Simulation summary

Crystal, System, Theory, Remark, "O 1s core-level binding energy (CLBE, from the surface's pre-adsorption vacuum level, aligned to one measured peak) [eV]", O 1s BE shift from the substrate signal [eV], Initial-state contribution to the O 1s core-level shift relative to the substrate peak [eV], Final-state contribution to the O 1s core-level shift relative to the substrate peak [eV]
"dried amorphous SiO2, with strained, exposed Si and 1.4 free OH per nm²", "surface O atom (bonded to 2 Si, and to Al of the adsorbate; 3.0 Å below the adsorbate-free surface's top heavy atom) beside the adsorbed product of the step O-H* + AlMe3 → O-AlMe2* + CH4, coverage 0.69 per nm²", r2SCAN ΔSCF on r2SCAN+rVV10 geometries, "its lab check passed, but had no case like this; one small patch, and a learned potential made the glass; the surface is metastable, as it has a lower form; the product may have lower forms", 538.88, 0.71, 1.13, -0.42